Calculated properties

Q: What does PBEsol give for HfMgTi₂As₂ (I4mm, #107)?
A: The elastic stiffness coefficient c44 is 48.47 GPa, the VRH Poisson's ratio is 0.333, the longitudinal sound velocity vl (polycrystalline) is 4.896 km/s, the S-wave velocity of the polycrystalline material is 2.450 km/s and the ΘD (elastic) is 316.7 K.

Task: estimate the SevenNet-0 (machine-learned potential) result for VCo₃Se₆ (R-3, #148).
Answer: elastic stiffness coefficient c44 38.62 GPa, VRH Poisson's ratio 0.295, longitudinal sound velocity vl (polycrystalline) 4.040 km/s, S-wave velocity of the polycrystalline material 2.177 km/s and ΘD (elastic) 277.2 K

Task: estimate the PET-OMAD-S (machine-learned potential) result for NaLi₂LaBi₂ (P-3m1, #164).
Answer: elastic stiffness coefficient c44 24.81 GPa, VRH Poisson's ratio 0.222, longitudinal sound velocity vl (polycrystalline) 3.089 km/s, S-wave velocity of the polycrystalline material 1.847 km/s and ΘD (elastic) 207.2 K

Task: estimate the SevenNet-0 (machine-learned potential) result for ScPtPd₂ (P4/mmm, #123).
Answer: elastic stiffness coefficient c44 52.49 GPa, VRH Poisson's ratio 0.368, longitudinal sound velocity vl (polycrystalline) 4.186 km/s, S-wave velocity of the polycrystalline material 1.911 km/s and ΘD (elastic) 253.8 K